compound	symmetry	functional	result
Ca2YSbO6	Pc, No. 7	r2SCAN	2p orbital population per O atom (occupied states) 5.1; VBM-referenced center of mass of the occupied O 2p partial DOS -1.59 eV
MnGeO3 (manganese metagermanate)	Pmma, No. 51	r2SCAN+U	3d orbital population per Mn atom (occupied states) 5.2; VBM-referenced center of mass of the occupied Mn 3d partial DOS -2.66 eV; 4s orbital population per Ge atom (occupied states) 0.6; VBM-referenced center of mass of the occupied Ge 4s partial DOS -8.76 eV; 4p orbital population per Ge atom (occupied states) 0.9; VBM-referenced center of mass of the occupied Ge 4p partial DOS -5.79 eV
potassium lead uranium telluride (K2PbUTe4)	P2/m, No. 10	r2SCAN+rVV10	5f orbital population per U atom (occupied states) 2.9; VBM-referenced center of mass of the occupied U 5f partial DOS -0.70 eV; 5s orbital population per Te atom (occupied states) 1.7; VBM-referenced center of mass of the occupied Te 5s partial DOS -10.39 eV; 5p orbital population per Te atom (occupied states) 4.6; VBM-referenced center of mass of the occupied Te 5p partial DOS -1.85 eV
intermetallic BaCa2Ag	Cmcm, No. 63	r2SCAN	5p orbital population per Ba atom (occupied states) 6.0; occupied Ba 5p band center relative to the Fermi level -14.44 eV; 4d orbital population per Ag atom (occupied states) 9.9; occupied Ag 4d band center relative to the Fermi level -4.98 eV
ytterbium iridium germanide (YbIrGe3)	I4mm, No. 107	r2SCAN	4s orbital population per Ge atom (occupied states) 1.4; occupied Ge 4s band center relative to the Fermi level -8.76 eV; 4p orbital population per Ge atom (occupied states) 2.6; occupied Ge 4p band center relative to the Fermi level -3.80 eV
Ca2NiCuN	P4/mmm	r2SCAN	3d orbital population per Ni atom (occupied states) 8.7; occupied Ni 3d band center relative to the Fermi level -2.28 eV; 3d orbital population per Cu atom (occupied states) 9.9; occupied Cu 3d band center relative to the Fermi level -2.85 eV; 2p orbital population per N atom (occupied states) 4.6; occupied N 2p band center relative to the Fermi level -4.12 eV
intermetallic La2Mn2Ni15	R-3m, No. 166	r2SCAN	3d orbital population per Ni atom (occupied states) 8.8; occupied Ni 3d band center relative to the Fermi level -2.06 eV
yttrium silver bismuth sulfide (Y2Ag3BiS6)	C2/m, No. 12	r2SCAN	3p orbital population per S atom (occupied states) 4.8; VBM-referenced center of mass of the occupied S 3p partial DOS -2.91 eV
thallium indium selenide (Tl2InSe3)	C2/c, No. 15	r2SCAN+rVV10	6s orbital population per Tl atom (occupied states) 1.7; occupied Tl 6s band center relative to the Fermi level -4.76 eV; 6p orbital population per Tl atom (occupied states) 1.2; 5s orbital population per In atom (occupied states) 1.0; occupied In 5s band center relative to the Fermi level -5.88 eV; 5p orbital population per In atom (occupied states) 1.6
strontium lanthanum oxide (Sr3La4O9)	R3, No. 146	r2SCAN	5d orbital population per La atom (occupied states) 1.3; VBM-referenced center of mass of the occupied La 5d partial DOS -1.78 eV; 4f orbital population per La atom (occupied states) 0.2; VBM-referenced center of mass of the occupied La 4f partial DOS -0.97 eV; 2p orbital population per O atom (occupied states) 4.9; VBM-referenced center of mass of the occupied O 2p partial DOS -1.23 eV
CeGd2TaO7	Cmcm	r2SCAN+U	5d orbital population per Ce atom (occupied states) 1.1; VBM-referenced center of mass of the occupied Ce 5d partial DOS -4.84 eV; 4f orbital population per Ce atom (occupied states) 1.2; VBM-referenced center of mass of the occupied Ce 4f partial DOS -0.38 eV; 5d orbital population per Gd atom (occupied states) 1.1; VBM-referenced center of mass of the occupied Gd 5d partial DOS -5.03 eV
titanium niobium arsenide (TiNbAs2)	P-3m1, No. 164	r2SCAN	4p orbital population per As atom (occupied states) 3.7; occupied As 4p band center relative to the Fermi level -3.81 eV
intermetallic Ba3Pd3Sn	Cmcm, No. 63	r2SCAN	5p orbital population per Ba atom (occupied states) 6.0; occupied Ba 5p band center relative to the Fermi level -13.96 eV; 4d orbital population per Pd atom (occupied states) 9.6; occupied Pd 4d band center relative to the Fermi level -2.66 eV; 5s orbital population per Sn atom (occupied states) 1.6; occupied Sn 5s band center relative to the Fermi level -7.17 eV
intermetallic TiRhIrPt	Pmmm, No. 47	r2SCAN	3d orbital population per Ti atom (occupied states) 2.8; occupied Ti 3d band center relative to the Fermi level -2.72 eV; 4d orbital population per Rh atom (occupied states) 8.2; occupied Rh 4d band center relative to the Fermi level -2.99 eV; 5d orbital population per Ir atom (occupied states) 7.9; occupied Ir 5d band center relative to the Fermi level -3.17 eV
potassium thallium bromide (K2Tl3Br5)	C2/m, No. 12	r2SCAN+rVV10	3p orbital population per K atom (occupied states) 6.0; VBM-referenced center of mass of the occupied K 3p partial DOS -12.51 eV; 6s orbital population per Tl atom (occupied states) 1.9; VBM-referenced center of mass of the occupied Tl 6s partial DOS -3.71 eV; 6p orbital population per Tl atom (occupied states) 0.8; 4p orbital population per Br atom (occupied states) 5.5
intermetallic Hf4NiZn	P4/mcc, No. 124	r2SCAN	5d orbital population per Hf atom (occupied states) 3.2; occupied Hf 5d band center relative to the Fermi level -1.58 eV; 3d orbital population per Ni atom (occupied states) 8.8; occupied Ni 3d band center relative to the Fermi level -2.57 eV; 3d orbital population per Zn atom (occupied states) 9.9; occupied Zn 3d band center relative to the Fermi level -7.36 eV
intermetallic Sc2AgIn	P4/mmm, No. 123	r2SCAN	5p orbital population per In atom (occupied states) 2.8; occupied In 5p band center relative to the Fermi level -2.37 eV
intermetallic HfCo4Sn6	I-42m, No. 121	r2SCAN	5d orbital population per Hf atom (occupied states) 2.9; occupied Hf 5d band center relative to the Fermi level -2.76 eV; 3d orbital population per Co atom (occupied states) 8.1; occupied Co 3d band center relative to the Fermi level -1.86 eV; 5s orbital population per Sn atom (occupied states) 1.4; occupied Sn 5s band center relative to the Fermi level -8.03 eV
Sc3Cu2Ga9	Immm	r2SCAN	4p orbital population per Ga atom (occupied states) 2.3; occupied Ga 4p band center relative to the Fermi level -4.03 eV
Mn2Co3Ga	Cmmm	r2SCAN	3d orbital population per Mn atom (occupied states) 5.7; occupied Mn 3d band center relative to the Fermi level -2.33 eV; 3d orbital population per Co atom (occupied states) 7.9; occupied Co 3d band center relative to the Fermi level -1.98 eV; 4s orbital population per Ga atom (occupied states) 1.2; occupied Ga 4s band center relative to the Fermi level -7.42 eV
Fe2P2O7	C2/m	r2SCAN+U	3d orbital population per Fe atom (occupied states) 6.2; VBM-referenced center of mass of the occupied Fe 3d partial DOS -3.31 eV; 3p orbital population per P atom (occupied states) 0.9; VBM-referenced center of mass of the occupied P 3p partial DOS -6.69 eV; 2p orbital population per O atom (occupied states) 5.0; VBM-referenced center of mass of the occupied O 2p partial DOS -4.59 eV
cesium sodium titanium chloride (Cs3NaTi2Cl9)	C2/m, No. 12	r2SCAN+U+rVV10	5p orbital population per Cs atom (occupied states) 6.0; occupied Cs 5p band center relative to the Fermi level -8.54 eV; 3d orbital population per Ti atom (occupied states) 2.5; occupied Ti 3d band center relative to the Fermi level -2.68 eV; 3p orbital population per Cl atom (occupied states) 5.6; occupied Cl 3p band center relative to the Fermi level -4.10 eV
barium cerium palladium oxide (Ba4CePd3O12)	C2/m, No. 12	r2SCAN	5p orbital population per Ba atom (occupied states) 5.9; VBM-referenced center of mass of the occupied Ba 5p partial DOS -11.13 eV; 5d orbital population per Ce atom (occupied states) 1.6; VBM-referenced center of mass of the occupied Ce 5d partial DOS -3.03 eV; 4f orbital population per Ce atom (occupied states) 1.0; VBM-referenced center of mass of the occupied Ce 4f partial DOS -1.57 eV
β-Ni3Sb	Fm-3m	r2SCAN	3d orbital population per Ni atom (occupied states) 9.0; occupied Ni 3d band center relative to the Fermi level -1.87 eV; 5s orbital population per Sb atom (occupied states) 1.5; occupied Sb 5s band center relative to the Fermi level -11.26 eV; 5p orbital population per Sb atom (occupied states) 3.7; occupied Sb 5p band center relative to the Fermi level -5.34 eV
Cs4Ru2OCl10	Pbca, No. 61	r2SCAN+rVV10	5p orbital population per Cs atom (occupied states) 6.0; VBM-referenced center of mass of the occupied Cs 5p partial DOS -6.84 eV; 4d orbital population per Ru atom (occupied states) 6.3; VBM-referenced center of mass of the occupied Ru 4d partial DOS -2.66 eV; 2p orbital population per O atom (occupied states) 4.5; VBM-referenced center of mass of the occupied O 2p partial DOS -6.09 eV
intermetallic Mn2Co	C2/m, No. 12	r2SCAN	3d orbital population per Mn atom (occupied states) 5.7; occupied Mn 3d band center relative to the Fermi level -3.03 eV; 3d orbital population per Co atom (occupied states) 7.8; occupied Co 3d band center relative to the Fermi level -2.26 eV
intermetallic La3Pd3Pt	Imm2, No. 44	r2SCAN	5d orbital population per Pt atom (occupied states) 9.0; occupied Pt 5d band center relative to the Fermi level -3.18 eV
Sc6SnGe2Se3	C2/m	r2SCAN	3d orbital population per Sc atom (occupied states) 1.8; occupied Sc 3d band center relative to the Fermi level -2.33 eV; 5s orbital population per Sn atom (occupied states) 1.4; occupied Sn 5s band center relative to the Fermi level -7.31 eV; 5p orbital population per Sn atom (occupied states) 3.3; occupied Sn 5p band center relative to the Fermi level -1.72 eV
lanthanum magnesium germanide (La2MgGe3)	Pnma, No. 62	r2SCAN	5d orbital population per La atom (occupied states) 2.1; occupied La 5d band center relative to the Fermi level -2.27 eV; 4f orbital population per La atom (occupied states) 0.2; occupied La 4f band center relative to the Fermi level -1.46 eV; 4s orbital population per Ge atom (occupied states) 1.4; occupied Ge 4s band center relative to the Fermi level -8.30 eV
Cs2SeBr4Cl2	I4/mmm, No. 139	r2SCAN+rVV10	5p orbital population per Cs atom (occupied states) 6.0; VBM-referenced center of mass of the occupied Cs 5p partial DOS -6.42 eV; 4p orbital population per Se atom (occupied states) 3.1; 4p orbital population per Br atom (occupied states) 5.4; VBM-referenced center of mass of the occupied Br 4p partial DOS -1.25 eV; 3p orbital population per Cl atom (occupied states) 5.4
Sm4Pd10In21	C2/m	r2SCAN	5p orbital population per In atom (occupied states) 2.0; occupied In 5p band center relative to the Fermi level -3.26 eV
barium platinum gold arsenide (BaPtAuAs2)	P4/nmm, No. 129	r2SCAN	4s orbital population per As atom (occupied states) 1.8; occupied As 4s band center relative to the Fermi level -11.12 eV; 4p orbital population per As atom (occupied states) 3.9; occupied As 4p band center relative to the Fermi level -3.57 eV